Computed values

Compound & Space group & Theory & Result \\
\hline
Cs$_{2}$CdZnF$_{6}$ & Fm-3m & r2SCAN shifted to the HSE06 gap & threshold energy for direct absorption of 10 per micrometer 7.43 eV; linear absorption coefficient (direct transitions, 589 nm) 0.00 per μm; η$_{max}$ of an ideal 0.5 μm thick solar cell (direct transitions only) 0.0 % \\
RbCaIrH$_{6}$ & F-43m & r2SCAN shifted to the HSE06 gap + spin-orbit coupling & threshold energy for direct absorption of 10 per micrometer 5.32 eV; linear absorption coefficient (direct transitions, 589 nm) 0.00 per μm; η$_{max}$ of an ideal 0.5 μm thick solar cell (direct transitions only) 0.0 % \\
Rb$_{2}$MnFeCl$_{6}$ & Immm & r2SCAN+U+rVV10 shifted to the HSE06 gap & threshold energy for direct absorption of 10 per micrometer 4.98 eV; linear absorption coefficient (direct transitions, 589 nm) 0.00 per μm; η$_{max}$ of an ideal 0.5 μm thick solar cell (direct transitions only) 0.0 % \\
Cs2NaInF6 & Fm-3m & r2SCAN shifted to the HSE06 gap & threshold energy for direct absorption of 10 per micrometer 8.35 eV; linear absorption coefficient (direct transitions, 589 nm) 0.00 per μm; η$_{max}$ of an ideal 0.5 μm thick solar cell (direct transitions only) 0.0 % \\
Cu$_{2}$F$_{5}$ & C2/c & r2SCAN shifted to the HSE06 gap & threshold energy for direct absorption of 10 per micrometer 1.18 eV; η$_{max}$ of an ideal 0.5 μm thick solar cell (direct transitions only) 32.4 % \\
cubic yttrium hydride oxide & F-43m & r2SCAN shifted to the HSE06 gap & threshold energy for direct absorption of 10 per micrometer 5.46 eV; linear absorption coefficient (direct transitions, 589 nm) 0.00 per μm; η$_{max}$ of an ideal 0.5 μm thick solar cell (direct transitions only) 0.0 % \\
Fr2CaSnCl6 & Fm-3m & r2SCAN+rVV10 shifted to the HSE06 gap & threshold energy for direct absorption of 10 per micrometer 4.69 eV; linear absorption coefficient (direct transitions, 589 nm) 0.00 per μm; η$_{max}$ of an ideal 0.5 μm thick solar cell (direct transitions only) 0.0 % \\
Ca6TiO8 & Fm-3m & r2SCAN shifted to the HSE06 gap & threshold energy for direct absorption of 10 per micrometer 5.45 eV; linear absorption coefficient (direct transitions, 589 nm) 0.00 per μm; η$_{max}$ of an ideal 0.5 μm thick solar cell (direct transitions only) 0.0 % \\
Na$_{6}$NiF$_{8}$ & Fm-3m & r2SCAN+U shifted to the HSE06 gap & threshold energy for direct absorption of 10 per micrometer 8.17 eV; linear absorption coefficient (direct transitions, 589 nm) 0.00 per μm; η$_{max}$ of an ideal 0.5 μm thick solar cell (direct transitions only) 0.0 % \\
Ra2CdWO6 & Fm-3m & r2SCAN shifted to the HSE06 gap & threshold energy for direct absorption of 10 per micrometer 4.96 eV; linear absorption coefficient (direct transitions, 589 nm) 0.00 per μm; η$_{max}$ of an ideal 0.5 μm thick solar cell (direct transitions only) 0.0 % \\
Cd$_{3}$BeS$_{4}$ & P-43m & r2SCAN shifted to the HSE06 gap & threshold energy for direct absorption of 10 per micrometer 3.78 eV; linear absorption coefficient (direct transitions, 589 nm) 0.00 per μm; η$_{max}$ of an ideal 0.5 μm thick solar cell (direct transitions only) 7.4 % \\
Pd(AsF6)Br & P1 & r2SCAN+rVV10 shifted to the HSE06 gap & threshold energy for direct absorption of 10 per micrometer 1.52 eV; η$_{max}$ of an ideal 0.5 μm thick solar cell (direct transitions only) 28.6 % \\
RbMnCl3 & Pm-3m & r2SCAN+U shifted to the HSE06 gap & threshold energy for direct absorption of 10 per micrometer 5.68 eV; linear absorption coefficient (direct transitions, 589 nm) 0.00 per μm; η$_{max}$ of an ideal 0.5 μm thick solar cell (direct transitions only) 0.0 % \\
Pb$_{2}$LuAl$_{3}$O$_{8}$ & Pn-3m & r2SCAN shifted to the HSE06 gap & threshold energy for direct absorption of 10 per micrometer 5.04 eV; linear absorption coefficient (direct transitions, 589 nm) 0.00 per μm; η$_{max}$ of an ideal 0.5 μm thick solar cell (direct transitions only) 0.0 % \\
ThNH & F-43m & r2SCAN shifted to the HSE06 gap & threshold energy for direct absorption of 10 per micrometer 4.25 eV; linear absorption coefficient (direct transitions, 589 nm) 0.00 per μm; η$_{max}$ of an ideal 0.5 μm thick solar cell (direct transitions only) 0.0 % \\
BaSr$_{3}$O$_{4}$ & Pm-3m & r2SCAN shifted to the HSE06 gap & threshold energy for direct absorption of 10 per micrometer 5.10 eV; linear absorption coefficient (direct transitions, 589 nm) 0.00 per μm; η$_{max}$ of an ideal 0.5 μm thick solar cell (direct transitions only) 0.0 % \\
CsRb$_{3}$Br$_{4}$ & Pm-3m & r2SCAN+rVV10 shifted to the HSE06 gap & threshold energy for direct absorption of 10 per micrometer 6.31 eV; linear absorption coefficient (direct transitions, 589 nm) 0.00 per μm; η$_{max}$ of an ideal 0.5 μm thick solar cell (direct transitions only) 0.0 % \\
ScVF6 & Fm-3m & r2SCAN+U shifted to the HSE06 gap & threshold energy for direct absorption of 10 per micrometer 6.00 eV; linear absorption coefficient (direct transitions, 589 nm) 0.00 per μm; η$_{max}$ of an ideal 0.5 μm thick solar cell (direct transitions only) 0.3 % \\
Li3(NH3)12AsSe4 & I-43m & r2SCAN+rVV10 shifted to the HSE06 gap & threshold energy for direct absorption of 10 per micrometer 3.53 eV; linear absorption coefficient (direct transitions, 589 nm) 0.00 per μm; η$_{max}$ of an ideal 0.5 μm thick solar cell (direct transitions only) 1.1 % \\
Fr2KScI6 & Fm-3m & r2SCAN+rVV10 shifted to the HSE06 gap & threshold energy for direct absorption of 10 per micrometer 3.92 eV; linear absorption coefficient (direct transitions, 589 nm) 0.00 per μm; η$_{max}$ of an ideal 0.5 μm thick solar cell (direct transitions only) 0.6 % \\
Sr2MgMoO6 & Fm-3m & r2SCAN shifted to the HSE06 gap & threshold energy for direct absorption of 10 per micrometer 4.12 eV; linear absorption coefficient (direct transitions, 589 nm) 0.00 per μm; η$_{max}$ of an ideal 0.5 μm thick solar cell (direct transitions only) 0.7 % \\
Li4RhF7 & F-43m & r2SCAN shifted to the HSE06 gap & threshold energy for direct absorption of 10 per micrometer 7.66 eV; linear absorption coefficient (direct transitions, 589 nm) 0.00 per μm; η$_{max}$ of an ideal 0.5 μm thick solar cell (direct transitions only) 0.0 % \\
AgAuBr$_{2}$F$_{3}$ & P-1 & r2SCAN shifted to the HSE06 gap & threshold energy for direct absorption of 10 per micrometer 1.55 eV; η$_{max}$ of an ideal 0.5 μm thick solar cell (direct transitions only) 29.9 % \\
NaLi$_{3}$TiS$_{4}$ & P-43m & r2SCAN shifted to the HSE06 gap & threshold energy for direct absorption of 10 per micrometer 4.16 eV; linear absorption coefficient (direct transitions, 589 nm) 0.00 per μm; η$_{max}$ of an ideal 0.5 μm thick solar cell (direct transitions only) 0.0 % \\
Al$_{2}$B$_{12}$H$_{12}$ & Fm-3 & r2SCAN shifted to the HSE06 gap & threshold energy for direct absorption of 10 per micrometer 4.56 eV; linear absorption coefficient (direct transitions, 589 nm) 0.00 per μm; η$_{max}$ of an ideal 0.5 μm thick solar cell (direct transitions only) 0.0 % \\
Ba$_{2}$HfTiO$_{6}$ & Fm-3m & r2SCAN shifted to the HSE06 gap & threshold energy for direct absorption of 10 per micrometer 4.53 eV; linear absorption coefficient (direct transitions, 589 nm) 0.00 per μm; η$_{max}$ of an ideal 0.5 μm thick solar cell (direct transitions only) 0.0 % \\
pyrochlore Pt$_{2}$In$_{2}$O$_{7}$ & - & r2SCAN shifted to the HSE06 gap & threshold energy for direct absorption of 10 per micrometer 4.30 eV; linear absorption coefficient (direct transitions, 589 nm) 0.00 per μm; η$_{max}$ of an ideal 0.5 μm thick solar cell (direct transitions only) 0.0 % \\
barium hexafluorohafnate & Fm-3m & r2SCAN shifted to the HSE06 gap & threshold energy for direct absorption of 10 per micrometer 10.09 eV; linear absorption coefficient (direct transitions, 589 nm) 0.00 per μm; η$_{max}$ of an ideal 0.5 μm thick solar cell (direct transitions only) 0.0 % \\
K$_{2}$UPuO$_{6}$ & Fm-3m & r2SCAN shifted to the HSE06 gap & threshold energy for direct absorption of 10 per micrometer 3.75 eV; linear absorption coefficient (direct transitions, 589 nm) 0.00 per μm; η$_{max}$ of an ideal 0.5 μm thick solar cell (direct transitions only) 1.8 % \\
Fr$_{2}$PaI$_{6}$ & Fm-3m & r2SCAN+rVV10 shifted to the HSE06 gap & threshold energy for direct absorption of 10 per micrometer 5.19 eV; linear absorption coefficient (direct transitions, 589 nm) 0.00 per μm; η$_{max}$ of an ideal 0.5 μm thick solar cell (direct transitions only) 0.1 % \\
Rb$_{2}$SeCl$_{6}$ & Fm-3m & r2SCAN+rVV10 shifted to the HSE06 gap & threshold energy for direct absorption of 10 per micrometer 3.47 eV; linear absorption coefficient (direct transitions, 589 nm) 0.00 per μm; η$_{max}$ of an ideal 0.5 μm thick solar cell (direct transitions only) 1.6 % \\
magnesium orthosilicate & Fd-3m & r2SCAN shifted to the HSE06 gap & threshold energy for direct absorption of 10 per micrometer 7.84 eV; linear absorption coefficient (direct transitions, 589 nm) 0.00 per μm; η$_{max}$ of an ideal 0.5 μm thick solar cell (direct transitions only) 0.0 % \\